DFT results

indium zinc oxide (amorphous, 1 In per 2 Zn), O atom (neighbours Zn at 1.96 Å (which has 4 O), In at 2.15 Å (5 O), In at 2.15 Å (4 O), Zn at 2.21 Å (5 O); 2.2 Å from the defect) at an O vacancy (charge +2; the missing O was bonded to 1 In and 3 Zn; nearest metals Zn at 2.0 Å, Zn at 2.1 Å, Zn at 2.5 Å, In at 2.8 Å and In at 2.9 Å)
functional: r2SCAN with a full core hole
remark: such values missed their lab check; a learned potential made the glass; includes a lasting rearrangement of the glass
O K-edge XAS onset shift vs. the same atom in the defect-free structure: 0.33 eV
O K-edge XANES centroid shift (same atom, with defect minus without): -0.16 eV

amorphous In-Zn oxide (In:Zn = 1:5), O atom (neighbours Zn at 1.89 Å (which has 3 O), Zn at 1.98 Å (4 O), Zn at 2.13 Å (4 O), Zn at 2.15 Å (4 O); 1.61 Å from the defect) at an O vacancy (charge +2; the missing O was bonded to 4 Zn; nearest metals Zn at 1.9 Å, Zn at 1.9 Å, Zn at 2.1 Å, Zn at 2.3 Å and Zn at 3.4 Å)
functional: r2SCAN with half a core hole
remark: such values missed their lab check; a learned potential made the glass; includes a lasting rearrangement of the glass
O K-edge XAS onset shift vs. the same atom in the defect-free structure: 0.15 eV
O K-edge XANES centroid shift (same atom, with defect minus without): -0.31 eV

gallium zinc oxide (amorphous, 2 Ga per 1 Zn), O atom (neighbours Ga at 1.77 Å (which has 4 O), Ga at 1.85 Å (3 O), Zn at 2.20 Å (5 O); 3.14 Å from the defect) at an O vacancy (charge 0; the missing O was bonded to 2 Ga and 2 Zn; nearest metals Ga at 1.6 Å, Ga at 1.8 Å, Zn at 2.5 Å, Zn at 2.6 Å and Zn at 2.8 Å)
functional: LAK with a full core hole on r2SCAN geometries
remark: such values missed their lab check; a learned potential made the glass
O K-edge XAS onset shift vs. the same atom in the defect-free structure: -0.79 eV
O K-edge XANES centroid shift (same atom, with defect minus without): 0.17 eV

gallium zinc oxide (amorphous, 1 Ga per 1 Zn), O atom (neighbours Zn at 1.95 Å (which has 4 O), Ga at 1.97 Å (4 O), Zn at 2.00 Å (4 O), Ga at 2.01 Å (4 O); 2.06 Å from the defect) at an O vacancy (charge +2; the missing O was bonded to 1 Ga and 2 Zn; nearest metals Ga at 1.8 Å, Zn at 2.1 Å, Zn at 2.2 Å, Ga at 3.2 Å and Zn at 3.5 Å)
functional: r2SCAN with a full core hole
remark: such values missed their lab check; a learned potential made the glass
O K-edge XAS onset shift vs. the same atom in the defect-free structure: 1.18 eV
O K-edge XANES centroid shift (same atom, with defect minus without): -0.08 eV

amorphous 1:1:2 indium-gallium-zinc oxide, O atom (neighbours Zn at 1.88 Å (which has 3 O), Zn at 1.99 Å (4 O), In at 2.25 Å (6 O), In at 2.53 Å (5 O); 2.4 Å from the defect) at an O vacancy (charge +2; the missing O was bonded to 1 Ga and 3 Zn; nearest metals Zn at 2.1 Å, Zn at 2.3 Å, Ga at 2.9 Å, Zn at 2.9 Å and Zn at 3.4 Å)
functional: r2SCAN with half a core hole
remark: such values missed their lab check; a learned potential made the glass
O K-edge XAS onset shift vs. the same atom in the defect-free structure: -0.08 eV
O K-edge XANES centroid shift (same atom, with defect minus without): -0.28 eV

amorphous Ga-Zn oxide (Ga:Zn = 1:2), O atom (of a hydroxyl; neighbours Ga at 1.85 Å (which has 4 O), Zn at 2.00 Å (4 O), Zn at 2.32 Å (5 O); H at 1.002 Å; 1.0 Å from the defect) at interstitial H (charge +1; as a hydroxyl; nearest metals Zn at 2.2 Å, Ga at 2.5 Å, Zn at 2.5 Å, Zn at 2.9 Å and Ga at 3.0 Å)
functional: LAK with a full core hole on r2SCAN geometries
remark: such values missed their lab check; a learned potential made the glass
O K-edge XAS onset shift vs. the same atom in the defect-free structure: 1.85 eV
O K-edge XANES centroid shift (same atom, with defect minus without): 0.96 eV

amorphous In-Ga-Zn oxide (In:Ga:Zn = 1:4:1), O atom (neighbours Ga at 1.83 Å (which has 4 O), Ga at 1.87 Å (4 O), Ga at 2.02 Å (6 O); 3.39 Å from the defect) at an O vacancy (charge +2; the missing O was bonded to 1 In and 2 Ga; nearest metals Ga at 2.6 Å, In at 2.7 Å, Ga at 3.1 Å, Ga at 3.3 Å and Zn at 3.4 Å)
functional: LAK with a full core hole on r2SCAN geometries
remark: such values missed their lab check; a learned potential made the glass; includes a lasting rearrangement of the glass
O K-edge XAS onset shift vs. the same atom in the defect-free structure: 0.10 eV
O K-edge XANES centroid shift (same atom, with defect minus without): -0.10 eV

amorphous 3:1:1 indium-gallium-zinc oxide, O atom (neighbours Ga at 1.84 Å (which has 4 O), Ga at 1.86 Å (4 O), In at 2.13 Å (5 O); 2.41 Å from the defect) at an O vacancy (charge +2; the missing O was bonded to 2 In and 1 Ga; nearest metals Ga at 2.1 Å, In at 2.2 Å, In at 2.3 Å, In at 3.1 Å and Zn at 3.4 Å)
functional: LAK with a full core hole on r2SCAN geometries
remark: such values missed their lab check; a learned potential made the glass
O K-edge XAS onset shift vs. the same atom in the defect-free structure: 0.32 eV
O K-edge XANES centroid shift (same atom, with defect minus without): -0.10 eV

low-density a-InGaZnO₄ model with ρ = 5.53 g·cm⁻³, O atom (of a hydroxyl; neighbours Ga at 2.03 Å (which has 5 O), In at 2.08 Å (4 O); H at 0.981 Å; 0.98 Å from the defect) at interstitial H (charge +1; as a hydroxyl; nearest metals Ga at 2.4 Å, In at 2.7 Å, Ga at 2.8 Å, Zn at 2.9 Å and In at 3.5 Å)
functional: r2SCAN with half a core hole
remark: such values missed their lab check; a learned potential made the glass
O K-edge XAS onset shift vs. the same atom in the defect-free structure: 1.77 eV
O K-edge XANES centroid shift (same atom, with defect minus without): 1.35 eV

amorphous In-Ga-Zn oxide (In:Ga:Zn = 3:2:1), O atom (neighbours Ga at 1.86 Å (which has 4 O), In at 2.16 Å (5 O), In at 2.46 Å (6 O); 2.06 Å from the defect) at an O vacancy (charge +2; the missing O was bonded to 2 In and 1 Ga; nearest metals Ga at 2.1 Å, In at 2.4 Å, In at 2.4 Å, In at 3.5 Å and Ga at 3.7 Å)
functional: r2SCAN with a full core hole
remark: such values missed their lab check; a learned potential made the glass
O K-edge XAS onset shift vs. the same atom in the defect-free structure: -0.67 eV
O K-edge XANES centroid shift (same atom, with defect minus without): -0.17 eV

amorphous Ga₂O₃, O atom (neighbours Ga at 1.85 Å (which has 4 O), Ga at 1.87 Å (4 O), Ga at 1.95 Å (5 O); 3.12 Å from the defect) at an O vacancy (charge 0; the missing O was bonded to 3 Ga; nearest metals Ga at 1.6 Å, Ga at 1.7 Å, Ga at 1.8 Å, Ga at 3.2 Å and Ga at 3.4 Å)
functional: r2SCAN with half a core hole
remark: such values missed their lab check; a learned potential made the glass
O K-edge XAS onset shift vs. the same atom in the defect-free structure: 0.02 eV
O K-edge XANES centroid shift (same atom, with defect minus without): -0.11 eV

amorphous 1:2:1 indium-gallium-zinc oxide, O atom (of a hydroxyl; neighbours Ga at 1.89 Å (which has 5 O), Ga at 2.05 Å (5 O); H at 1.001 Å; 1.0 Å from the defect) at interstitial H (charge +1; as a hydroxyl; nearest metals Ga at 2.4 Å, Ga at 2.4 Å, Zn at 2.6 Å, Zn at 2.7 Å and In at 2.8 Å)
functional: r2SCAN with half a core hole
remark: such values missed their lab check; a learned potential made the glass
O K-edge XAS onset shift vs. the same atom in the defect-free structure: 1.89 eV
O K-edge XANES centroid shift (same atom, with defect minus without): 1.51 eV

indium zinc oxide (amorphous, 2 In per 1 Zn), O atom (neighbours In at 2.12 Å (which has 5 O), In at 2.18 Å (6 O), In at 2.22 Å (5 O), In at 2.23 Å (6 O); 2.38 Å from the defect) at an O vacancy (charge +2; the missing O was bonded to 3 In and 1 Zn; nearest metals Zn at 1.9 Å, In at 2.1 Å, In at 2.4 Å, In at 2.9 Å and In at 3.3 Å)
functional: r2SCAN with half a core hole
remark: such values missed their lab check; a learned potential made the glass; includes a lasting rearrangement of the glass
O K-edge XAS onset shift vs. the same atom in the defect-free structure: 0.43 eV
O K-edge XANES centroid shift (same atom, with defect minus without): -0.19 eV

indium gallium oxide (amorphous, 2 In per 1 Ga), O atom (of a hydroxyl; neighbours In at 2.18 Å (which has 6 O), Ga at 2.24 Å (6 O), In at 2.25 Å (6 O); H at 0.979 Å; 0.98 Å from the defect) at interstitial H (charge +1; as a hydroxyl; nearest metals Ga at 2.6 Å, In at 2.7 Å, In at 2.8 Å, In at 2.8 Å and Ga at 3.1 Å)
functional: r2SCAN with a full core hole
remark: such values missed their lab check; a learned potential made the glass
O K-edge XAS onset shift vs. the same atom in the defect-free structure: 2.38 eV
O K-edge XANES centroid shift (same atom, with defect minus without): 0.81 eV

amorphous 5:1:3 indium-gallium-zinc oxide, O atom (of a hydroxyl; neighbours Ga at 1.97 Å (which has 4 O), In at 2.16 Å (5 O), Zn at 2.35 Å (5 O); H at 0.994 Å; 0.99 Å from the defect) at interstitial H (charge +1; as a hydroxyl; nearest metals Ga at 2.3 Å, In at 2.5 Å, Ga at 2.8 Å, In at 2.9 Å and Zn at 3.0 Å)
functional: LAK with a full core hole on r2SCAN geometries
remark: such values missed their lab check; a learned potential made the glass; includes a lasting rearrangement of the glass
O K-edge XAS onset shift vs. the same atom in the defect-free structure: 1.67 eV
O K-edge XANES centroid shift (same atom, with defect minus without): 1.10 eV

amorphous In-Ga oxide (In:Ga = 1:2), O atom (of a hydroxyl; neighbours Ga at 2.00 Å (which has 5 O), In at 2.19 Å (5 O), In at 2.40 Å (6 O); H at 0.986 Å; 0.99 Å from the defect) at interstitial H (charge +1; as a hydroxyl; nearest metals Ga at 2.5 Å, In at 2.6 Å, Ga at 2.6 Å, In at 2.7 Å and In at 2.9 Å)
functional: r2SCAN with half a core hole
remark: such values missed their lab check; a learned potential made the glass
O K-edge XAS onset shift vs. the same atom in the defect-free structure: 1.92 eV
O K-edge XANES centroid shift (same atom, with defect minus without): 1.17 eV

amorphous 10:1:1 indium-gallium-zinc oxide, O atom (neighbours Ga at 1.85 Å (which has 4 O), Zn at 2.07 Å (5 O), In at 2.12 Å (4 O); 3.01 Å from the defect) at an O vacancy (charge 0; the missing O was bonded to 3 In and 1 Ga; nearest metals Ga at 1.7 Å, In at 1.9 Å, In at 2.4 Å, In at 2.9 Å and In at 3.5 Å)
functional: LAK with a full core hole on r2SCAN geometries
remark: such values missed their lab check; a learned potential made the glass
O K-edge XAS onset shift vs. the same atom in the defect-free structure: -0.30 eV
O K-edge XANES centroid shift (same atom, with defect minus without): 0.05 eV

indium zinc oxide (amorphous, 5 In per 1 Zn), O atom (neighbours In at 2.04 Å (which has 5 O), In at 2.12 Å (5 O), In at 2.27 Å (6 O), Zn at 2.35 Å (5 O); 2.58 Å from the defect) at an O vacancy (charge +2; the missing O was bonded to 3 In and 1 Zn; nearest metals Zn at 2.1 Å, In at 2.4 Å, In at 2.5 Å, In at 2.6 Å and In at 3.1 Å)
functional: r2SCAN with a full core hole
remark: such values missed their lab check; a learned potential made the glass
O K-edge XAS onset shift vs. the same atom in the defect-free structure: -0.26 eV
O K-edge XANES centroid shift (same atom, with defect minus without): -0.22 eV

indium gallium oxide (amorphous, 1 In per 5 Ga), O atom (neighbours Ga at 1.78 Å (which has 4 O), Ga at 1.79 Å (4 O); 3.26 Å from the defect) at an O vacancy (charge 0; the missing O was bonded to 1 In and 2 Ga; nearest metals Ga at 1.4 Å, In at 2.0 Å, Ga at 2.7 Å, Ga at 2.9 Å and Ga at 3.3 Å)
functional: LAK with a full core hole on r2SCAN geometries
remark: such values missed their lab check; a learned potential made the glass
O K-edge XAS onset shift vs. the same atom in the defect-free structure: -1.20 eV
O K-edge XANES centroid shift (same atom, with defect minus without): 0.02 eV

amorphous Ga-Zn oxide (Ga:Zn = 5:1), O atom (of a hydroxyl; neighbours Ga at 1.89 Å (which has 4 O), Ga at 1.90 Å (4 O); H at 0.991 Å; 0.99 Å from the defect) at interstitial H (charge +1; as a hydroxyl; nearest metals Ga at 2.4 Å, Ga at 2.5 Å, Ga at 2.7 Å, Ga at 3.1 Å and Ga at 3.4 Å)
functional: r2SCAN with half a core hole
remark: such values missed their lab check; a learned potential made the glass; includes a lasting rearrangement of the glass
O K-edge XAS onset shift vs. the same atom in the defect-free structure: 1.79 eV
O K-edge XANES centroid shift (same atom, with defect minus without): 1.26 eV

indium zinc oxide (amorphous, 1 In per 1 Zn), O atom (neighbours In at 2.14 Å (which has 5 O), In at 2.15 Å (4 O), In at 2.16 Å (4 O); 1.53 Å from the defect) at an O vacancy (charge +2; the missing O was bonded to 4 In; nearest metals In at 1.7 Å, In at 2.5 Å, In at 2.7 Å, In at 2.7 Å and Zn at 3.5 Å)
functional: r2SCAN with a full core hole
remark: such values missed their lab check; a learned potential made the glass; the structure isn't a minimum in HSE06
O K-edge XAS onset shift vs. the same atom in the defect-free structure: 0.02 eV
O K-edge XANES centroid shift (same atom, with defect minus without): -0.10 eV

indium zinc oxide (amorphous, 1 In per 3 Zn), O atom (neighbours Zn at 1.90 Å (which has 4 O), Zn at 2.02 Å (4 O), Zn at 2.04 Å (4 O), In at 2.07 Å (5 O); 2.38 Å from the defect) at an O vacancy (charge +2; the missing O was bonded to 2 In and 2 Zn; nearest metals Zn at 2.3 Å, Zn at 2.4 Å, In at 2.5 Å, In at 2.6 Å and Zn at 2.9 Å)
functional: r2SCAN with a full core hole
remark: such values missed their lab check; a learned potential made the glass
O K-edge XAS onset shift vs. the same atom in the defect-free structure: -0.17 eV
O K-edge XANES centroid shift (same atom, with defect minus without): 0.14 eV

amorphous 2:2:1 indium-gallium-zinc oxide, O atom (of a hydroxyl; neighbours Zn at 2.04 Å (which has 5 O), In at 2.23 Å (6 O), In at 2.38 Å (7 O); H at 0.970 Å; 0.97 Å from the defect) at interstitial H (charge +1; as a hydroxyl; nearest metals In at 2.5 Å, In at 2.7 Å, In at 2.7 Å, In at 2.7 Å and Zn at 2.7 Å)
functional: r2SCAN with a full core hole
remark: such values missed their lab check; a learned potential made the glass; includes a lasting rearrangement of the glass
O K-edge XAS onset shift vs. the same atom in the defect-free structure: 2.28 eV
O K-edge XANES centroid shift (same atom, with defect minus without): 1.04 eV

amorphous 2:1:1 indium-gallium-zinc oxide, O atom (neighbours Ga at 1.94 Å (which has 5 O), Zn at 2.04 Å (4 O), Zn at 2.13 Å (4 O), In at 2.16 Å (4 O); 2.65 Å from the defect) at an O vacancy (charge 0; the missing O was bonded to 3 In and 1 Zn; nearest metals In at 1.8 Å, In at 2.0 Å, Zn at 2.1 Å, In at 2.6 Å and Ga at 3.3 Å)
functional: LAK with a full core hole on r2SCAN geometries
remark: such values missed their lab check; a learned potential made the glass
O K-edge XAS onset shift vs. the same atom in the defect-free structure: -0.48 eV
O K-edge XANES centroid shift (same atom, with defect minus without): -0.15 eV

amorphous In-Ga-Zn oxide (In:Ga:Zn = 2:1:3), O atom (neighbours Zn at 1.93 Å (which has 4 O), Zn at 2.01 Å (3 O), Ga at 2.02 Å (4 O), Zn at 2.02 Å (4 O); 2.64 Å from the defect) at an O vacancy (charge 0; the missing O was bonded to 2 In, 1 Ga and 1 Zn; nearest metals In at 1.7 Å, Zn at 1.9 Å, Ga at 2.1 Å, In at 2.7 Å and Zn at 3.7 Å)
functional: r2SCAN with half a core hole
remark: such values missed their lab check; a learned potential made the glass
O K-edge XAS onset shift vs. the same atom in the defect-free structure: -0.75 eV
O K-edge XANES centroid shift (same atom, with defect minus without): -0.08 eV

gallium zinc oxide (amorphous, 1 Ga per 5 Zn), O atom (of a hydroxyl; neighbours Zn at 1.99 Å (which has 4 O), Zn at 2.09 Å (4 O), Zn at 2.10 Å (4 O); H at 0.968 Å; 0.97 Å from the defect) at interstitial H (charge +1; as a hydroxyl; nearest metals Zn at 2.4 Å, Zn at 2.6 Å, Zn at 2.6 Å, Zn at 3.0 Å and Ga at 3.0 Å)
functional: r2SCAN with a full core hole
remark: such values missed their lab check; a learned potential made the glass
O K-edge XAS onset shift vs. the same atom in the defect-free structure: 1.63 eV
O K-edge XANES centroid shift (same atom, with defect minus without): 0.61 eV

amorphous 5:1:6 indium-gallium-zinc oxide, O atom (neighbours Ga at 1.86 Å (which has 3 O), Zn at 1.96 Å (4 O), Zn at 2.02 Å (5 O), Zn at 2.03 Å (5 O); 2.9 Å from the defect) at an O vacancy (charge 0; the missing O was bonded to 1 In, 1 Ga and 2 Zn; nearest metals Ga at 1.4 Å, Zn at 1.6 Å, Zn at 1.7 Å, In at 2.7 Å and Zn at 3.3 Å)
functional: r2SCAN with a full core hole
remark: such values missed their lab check; a learned potential made the glass
O K-edge XAS onset shift vs. the same atom in the defect-free structure: -0.49 eV
O K-edge XANES centroid shift (same atom, with defect minus without): 0.12 eV

amorphous 3:1:2 indium-gallium-zinc oxide, O atom (of those within 4 Å) whose 1s level changes most at an O vacancy (charge +2)
functional: r2SCAN with half a core hole
remark: such values missed their lab check; a learned potential made the glass; some sites aren't minima in HSE06; some sites include a lasting rearrangement of the glass
highest value over 29 sites of the oxygen K-edge X-ray absorption onset shift, referenced to the same atom without the defect: 0.65 eV
1σ width of the distribution of O K-edge absorption onset shifts over 29 sites: 0.47 eV
mean O K-edge threshold shift with respect to the defect-free structure at the same site, 6 sites bonded to 2 In, 1 Ga and 1 Zn: -0.13 eV
chemical shift of the O K-edge NEXAFS onset from the same atom's defect-free value, mean across the 5 sites with 2 In and 2 Zn in the first coordination shell: -0.14 eV
site-matched ΔE0 of the O K edge onset relative to the pristine host, averaged over 3 sites bonded to 3 In: -0.29 eV
mean O K-edge threshold shift with respect to the defect-free structure at the same site, 3 sites bonded to 1 In, 1 Ga and 1 Zn: -0.48 eV

amorphous 4:2:3 indium-gallium-zinc oxide, O atom (neighbours Ga at 1.91 Å (which has 4 O), Zn at 2.03 Å (4 O), In at 2.11 Å (4 O), In at 2.22 Å (5 O); 2.43 Å from the defect) at an O vacancy (charge +2; the missing O was bonded to 2 In, 1 Ga and 1 Zn; nearest metals In at 2.0 Å, Zn at 2.3 Å, Ga at 2.3 Å, In at 2.7 Å and In at 3.4 Å)
functional: r2SCAN with half a core hole
remark: such values missed their lab check; a learned potential made the glass; the structure isn't a minimum in HSE06
O K-edge XAS onset shift vs. the same atom in the defect-free structure: 0.35 eV
O K-edge XANES centroid shift (same atom, with defect minus without): 0.15 eV

amorphous 1:3:6 indium-gallium-zinc oxide, O atom (of a hydroxyl; neighbours Ga at 1.86 Å (which has 4 O), Zn at 1.97 Å (4 O); H at 1.018 Å; 1.02 Å from the defect) at interstitial H (charge +1; as a hydroxyl; nearest metals Ga at 2.2 Å, Zn at 2.3 Å, Zn at 2.3 Å, Zn at 2.7 Å and Zn at 2.8 Å)
functional: r2SCAN with half a core hole
remark: such values missed their lab check; a learned potential made the glass; includes a lasting rearrangement of the glass
O K-edge XAS onset shift vs. the same atom in the defect-free structure: 1.76 eV
O K-edge XANES centroid shift (same atom, with defect minus without): 1.48 eV

amorphous 2:3:1 indium-gallium-zinc oxide, O atom (neighbours Ga at 1.94 Å (which has 6 O), Ga at 1.97 Å (5 O), In at 2.06 Å (5 O); 2.81 Å from the defect) at an O vacancy (charge 0; the missing O was bonded to 2 In and 1 Ga; nearest metals In at 2.2 Å, In at 2.3 Å, Ga at 2.9 Å, In at 3.0 Å and Zn at 3.4 Å)
functional: r2SCAN with a full core hole
remark: such values missed their lab check; a learned potential made the glass; it may ionize in a larger cell
O K-edge XAS onset shift vs. the same atom in the defect-free structure: -0.89 eV
O K-edge XANES centroid shift (same atom, with defect minus without): -0.11 eV